Calculated properties

| Crystal | Symmetry | Functional | Bulk modulus K [GPa] |
|---|---|---|---|
| Sn2ZrSe6 | R-3, rhombohedral | rVV10 | 34 |
| Mo3TiC2P2 | P3m1, trigonal | DFT (PBEsol) | 239 |
| NbCd3 | Pm-3m | r2SCAN meta-GGA | 106 |
| TaLaSbO | P4/nmm, tetragonal | MACE-MPA-0 (machine-learned potential) | 105 |
| ordered AlP0.8Sb0.2 | Cm, monoclinic | DFT (PBEsol) | 78 |
| AlGa2N2P | Cm, monoclinic | r2SCAN meta-GGA | 148 |
| Pd2CaPGe | I4mm, tetragonal | DFT (PBEsol) | 112 |
| Sn2TlPtBa | Imm2, orthorhombic | DFT (PBEsol) | 63 |